- MnCrSe2 [P-3m1]: MACE-MPA-0 (machine-learned potential) (remark: not the ground state) volume per atom 19.3 Å³ per atom
- Co12TaMo3 [R-3m]: LDA volume per atom 10.9 Å³ per atom